Simulation summary

HISS gives N substituting for O near the a-HfO$_2$/a-InGaZn$_4$O$_7$ interface (z = 0.2 Å into a-InGaZn$_4$O$_7$ (z = 0 at interface 2), bonding neighbors: 2 Hf, 1 Zn) (remark: one site in one model; includes a wider rearrangement of the stack; not converged with the cell's size; the same calculation in HSE06 missed its lab check) a transition level above valence band of amorphous InGaZn4O7 (+5/+4) of 1.22 eV.